First-principles data

Q: What does r²SCAN give for monoclinic Pt4Ge2Bi3 [C2/m]?
A: The field gradient Vzz (Ge) is 14.5 ×10²¹ V/m², the field gradient's asymmetry (Ge) is 0.26, the quadrupole coupling size (Ge) is 68.6 MHz and the highest NQR line (Ge) is 11.4 MHz.

Task: estimate the r²SCAN result for triclinic BiCuMo2O8 [P1].
Answer: field gradient Vzz (Bi) 26.0 ×10²¹ V/m², field gradient's asymmetry (Bi) 0.57, quadrupole coupling size (Bi) 265 MHz, highest NQR line (Bi) 43.0 MHz, field gradient Vzz (Cu) -6.67 ×10²¹ V/m² and field gradient's asymmetry (Cu) 0.42

Task: estimate the r²SCAN+rVV10 result for orthorhombic Cs2BaTlSb2 [Pmc21].
Answer: field gradient Vzz (Ba) 6.54 ×10²¹ V/m², field gradient's asymmetry (Ba) 0.35, quadrupole coupling size (Ba) 37.3 MHz, highest NQR line (Ba) 19.0 MHz, field gradient Vzz (Tl) 12.0 ×10²¹ V/m² and field gradient's asymmetry (Tl) 0.52

Q: What does r²SCAN give for hexagonal AgCd3Zr3F20 [P63/m]?
A: The field gradient Vzz (Ag) is 25.0 ×10²¹ V/m², the field gradient's asymmetry (Ag) is 0.00, the field gradient Vzz (Cd) is 5.93 ×10²¹ V/m², the field gradient's asymmetry (Cd) is 0.67, the field gradient Vzz (Zr) is 3.27 ×10²¹ V/m² and the field gradient's asymmetry (Zr) is 0.25.

Q: What does r²SCAN give for tau-Nb2Co21B6?
A: The field gradient Vzz (Nb) is 0.00 ×10²¹ V/m², the field gradient Vzz (B) is 0.35 ×10²¹ V/m², the field gradient's asymmetry (B) is 0.00, the quadrupole coupling size (B) is 0.345 MHz and the highest NQR line (B) is 0.173 MHz.

Q: What does r²SCAN give for AgScSbS4 [Imma]?
A: The field gradient Vzz (Sb) is -4.15 ×10²¹ V/m², the field gradient's asymmetry (Sb) is 0.50, the quadrupole coupling size (Sb) is 54.5 MHz and the highest NQR line (Sb) is 15.6 MHz.

Task: estimate the r²SCAN result for hexagonal CaZrB4 [P6/mmm].
Answer: field gradient Vzz (Ca) -2.19 ×10²¹ V/m², field gradient's asymmetry (Ca) 0.00, quadrupole coupling size (Ca) 2.16 MHz, highest NQR line (Ca) 0.464 MHz, field gradient Vzz (Zr) 4.91 ×10²¹ V/m² and field gradient's asymmetry (Zr) 0.00

Task: estimate the r²SCAN result for monoclinic Hf2NiRh [P21/m].
Answer: field gradient Vzz (Ni) 2.72 ×10²¹ V/m², field gradient's asymmetry (Ni) 0.12, quadrupole coupling size (Ni) 10.6 MHz, highest NQR line (Ni) 5.34 MHz, field gradient Vzz (Rh) 7.63 ×10²¹ V/m² and field gradient's asymmetry (Rh) 0.19